Simulation summary

amorphous SiOCN network in which 11% of the atoms are hydrogen (simulation cell Si40O40N18C10H14), reaction Si-N + H2S → Si-SH + H-N of one molecule with one Si-N bond, at one 1.74 Å bond picked as typical, with the attacked Si bonded to 3 O and 1 N, and the leaving N to 1 H and 2 Si at angles of 107° and 139° to the bond, in the product / r2SCAN+rVV10 (remark: the glass is a bond-switching model; the attacked bond doesn't fully break) / interatomic distance from the attacked Si center to the leaving-group N: 2.07 Å / distance between the attacked Si and the S of the molecule: 2.23 Å / distance between the S of the molecule and the transferred H: 2.72 Å / N(leaving)–H(transferred) distance: 1.03 Å